Simulation summary

Formula & Space group & Method & Result \\
\hline
Mg$_4$RhAg & P4/mmm, No. 123 & DFT (PBEsol) & near-Fermi-level density of states (DOS, window half-width ≈ 0.2 eV) 0.281 states/eV per atom; polycrystalline shear modulus in the Voigt-Reuss-Hill approximation 37.22 GPa; aggregate Young's modulus Y (VRH) 93.85 GPa; elastic constant C$_{11}$ 105.8 GPa; elastic constant C$_{12}$ 66.03 GPa; elastic constant C$_{13}$ 50.70 GPa \\
TaB$_3$ & C2/m, No. 12 & r2SCAN+rVV10 & near-Fermi-level density of states (DOS, window half-width ≈ 0.2 eV) 0.156 states/eV per atom \\